| compound | symmetry | case | method | result | experiment |
|---|---|---|---|---|---|
| Ca₇Ge₄Cl₂₈ | P1̄ | - | r²SCAN+rVV10 | incompressibility 11 GPa | - |
| Zn3InPSe3 | R3m | - | r²SCAN+rVV10 | G 30 GPa; E-modulus 78 GPa | - |
| Ag₂Te₁₇ (silver telluride) | C2 | (110) face | r²SCAN+rVV10 | E_surf 0.27 J/m2 | - |
| NaLi₂Ca₃Mg₃SbAs₂Te₃ | P31m | - | r²SCAN | formation enthalpy -1.21 eV per atom | - |
| BiSnSe3 | P21/m | - | PBEsol with the coupling to phonons | electronic specific heat coefficient γ 6.82 mJ/(mol K²) | - |
| YSi9O2 | P-3m1 | temperature: 300 | Boltzmann equation in r²SCAN | mean κ_lat at room temperature obtained by solving the phonon Boltzmann equation with r2SCAN force constants 18.83 W m⁻¹ K⁻¹; lowest directional κ_L at room temperature (r2SCAN) 8.61 W m⁻¹ K⁻¹; r2SCAN anisotropy ratio (max/min) of the lattice thermal conductivity κ_L at room temperature 2.8; mean phonon Γ/ω (r2SCAN, 300 K) 1.0 %; r2SCAN BTE coherent share of κ_lat at room temperature 3.20 % | - |
| MgZn₂S₃ (magnesium zinc sulfide) | Imm2 | temperature: 300 | r²SCAN+rVV10 | lattice thermal conductivity κ_L in the c direction at room temperature from the phonon BTE with the r2SCAN functional 17.25 W m⁻¹ K⁻¹ | - |
| IrPdPt intermetallic | P4/nmm | - | r²SCAN+rVV10 | crystallographic density D_x 18.70 g/cm³; E_hull (compound itself excluded from the hull) 20 meV atom⁻¹; atomization energy per atom 6.06 eV per atom; DOS(E_F) 1.32 per eV per atom | - |
| beryllium chromite | Fd3̄m | - | r²SCAN+U | crystallographic density D_x 4.74 g/cm³; E_hull (compound itself excluded from the hull) 64 meV atom⁻¹ | BeCr2O4 (Pnma): density = 4420 kg/m³ |
| fluorite-type PtAl2 | Fm-3m | - | r²SCAN | crystallographic density D_x 8.06 g/cm³; atomization energy per atom 5.26 eV per atom; DOS(E_F) 0.379 per eV per atom | density = 7.963 g/cm³ (X-ray) |
| hafnium tungstate | P3̄m1 | - | HSE | calculated smallest direct gap 5.25 eV | - |
| Nd₂Dy₂Bi₂O₈BrCl | P4mm | - | r²SCAN | crystallographic density D_x 7.49 g/cm³; E_hull (compound itself excluded from the hull) 42 meV atom⁻¹ | - |
| MgZn7Te8 | F-43m | - | r²SCAN+rVV10 | incompressibility 50 GPa | - |
| Co₂NiBe₆ intermetallic | P6̄2m | - | r²SCAN | crystallographic density D_x 4.80 g/cm³; E_hull (compound itself excluded from the hull) 196 meV atom⁻¹; atomization energy per atom 4.19 eV per atom; DOS(E_F) 0.30 per eV per atom | - |
| CaNi₂O₄ (calcium nickel oxide) | P2₁/m | (010) face | r²SCAN | E_vac − E_VBM 4.68 eV | - |
| Zn₂SnSeSCl₄ | Pmm2 | - | r²SCAN+rVV10 with independent particles and HSE06's gap | difference in optical absorption threshold between polarizations 1.54 eV; high-frequency dielectric constant ε_∞ in the independent-particle approximation 4.16; theoretical maximum solar cell efficiency for a film 500 nm thick 8.9 %; linear absorption coefficient at a wavelength of 589 nm 0.00 per μm | - |
| ScTaN₂ (scandium tantalum nitride) | P6₃/mmc | (101̄0) face | r²SCAN | E_surf 2.42 J/m2 | - |
| ScAsS | P4/nmm | - | r²SCAN | incompressibility 80 GPa | - |
| calcium oxide (0001) surface | P6₃/mmc | - | r²SCAN | E_surf 0.70 J/m2 | CaO (Fm-3m): mean surface energy = 1.37 J/m² (powder, 296 K, surface enthalpy from heat of solution, heat of dissolution) |
| Cs₂TiMo₃O₁₂ (cesium titanium molybdenum oxide) | C2 | - | DD-r²SCANH with spin-orbit coupling | DD-r²SCANH direct–fundamental gap difference E_g,dir − E_g 0.03 eV | - |
| cuprous ferrite | Pna2₁ | - | r²SCAN+U with independent particles and r²SCAN+U's gap | difference in optical absorption threshold between polarizations 0.01 eV; high-frequency dielectric constant ε_∞ in the independent-particle approximation 7.76; linear absorption coefficient at a wavelength of 589 nm 23.96 per μm; theoretical maximum solar cell efficiency for a film 30 nm thick 16.7 % | - |
| KAuBiBr | P4/nmm | - | optB86b-vdW | net spin moment 0.00 Bohr magnetons per atom | - |
| platinum(IV) sulfate | P3̄ | - | HSE06 with spin-orbit coupling where it matters, averaged at 300 K, over all directions | avg. m_h* at the HSE06 level 3.91 m_e | - |
| La₄NdRu₄As₂P₂O₆ | I4/mmm | - | r²SCAN | volume 17.8 Å³ per atom | - |
| SrCa₆Pd₃O₁₂ (strontium calcium palladium oxide) | P1 | - | r²SCAN | volume 12.9 Å³ per atom | - |
| Ga₃N₂O₂F₁₁ | C2/m | - | the Bethe-Salpeter equation for an X-ray absorption spectrum (on r²SCAN's bands) | X-ray absorption cross section at the first maximum of the nitrogen K edge from the Bethe–Salpeter equation 17.08 Mb | - |
| PtSn₂O₆ (platinum tin oxide) | P4₂/mnm | - | DD-r²SCANH with spin-orbit coupling | calculated band gap 3.54 eV | - |
| PdBi3 | Pnma | - | GGA-PBEsol | logarithmically averaged phonon energy ħω_log 5.4 meV; London penetration depth λ_L in the clean limit 68 nm; ξ_clean 126 nm; superconducting gap anisotropy on the Fermi surface 37 %; twice the first moment of the Eliashberg function α²F(ω) 49 meV² | - |
| TiWAs₂ (titanium tungsten arsenide) | P6̄m2 | - | GGA-PBEsol | G 105 GPa; E-modulus 262 GPa | - |
| TiReC2 | P63/mmc | - | r²SCAN | volume 9.9 Å³ per atom | - |
| Ca₂ScTaO₆ (calcium scandium tantalum oxide) | P1̄ | (011̄) face | r²SCAN | E_surf 1.42 J/m2 | - |
| IrPtP₃S | P2₁ | - | HSE | calculated smallest direct gap 1.87 eV | - |